| Compound | Space group | System | Method | Remark | Result |
|---|---|---|---|---|---|
| In2NSb | R3m | - | LDA | doubtful | mean Fermi velocity 5.171 10⁵ m/s |
| α′-Ag3In | - | +1.6% biaxial strain in the (111) plane, other dimensions held | WC | - | mean Fermi velocity 11.58 10⁵ m/s |
| CsCl-type AuLi | - | - | revPBE | doubtful | mean Fermi velocity 11.14 10⁵ m/s |
| cubic gold diantimonide (AuSb2) | Fm-3m, No. 225 | on the lattice of AuGa2 | LDA (VWN)+SOC | doubtful | mean Fermi velocity 9.432 10⁵ m/s |
| tetragonal NiGaZn2 | P4/mmm, No. 123 | +1.5% biaxial strain in the (001) plane | GGA-PBE | doubtful | mean Fermi velocity 7.088 10⁵ m/s; energy relative to the unstrained cell 1.387 meV/atom |
| trigonal NbMo2 | P-3m1, No. 164 | +2.4% biaxial strain in the (0001) plane | r²SCAN | doubtful | mean Fermi velocity 7.502 10⁵ m/s; energy relative to the unstrained cell 17.46 meV/atom |
| hexagonal manganese antimonide (MnSb) | P63/mmc, No. 194 | - | LDA | doubtful | mean Fermi velocity 2.675 10⁵ m/s |
| trigonal TiWC | P3m1, No. 156 | +2% biaxial strain in the (10-10) plane | r²SCAN | - | mean Fermi velocity 2.331 10⁵ m/s; energy relative to the unstrained cell 14.18 meV/atom; mean in-plane stress, positive in tension 9.020 GPa |
| SrCuOS | Pmmm | - | GGA-PBEsol | - | mean Fermi velocity 4.953 10⁵ m/s |
| LuIn3 | Pm-3m | - | LDA | doubtful | mean Fermi velocity 7.145 10⁵ m/s |
| tetragonal LuPd2 | I4/mmm, No. 139 | - | GGA-PBE | doubtful | mean Fermi velocity 3.966 10⁵ m/s |
| orthorhombic TaSiCSn | Pmm2, No. 25 | -1% uniaxial strain along [001] | GGA-PBEsol | doubtful | mean Fermi velocity 2.997 10⁵ m/s |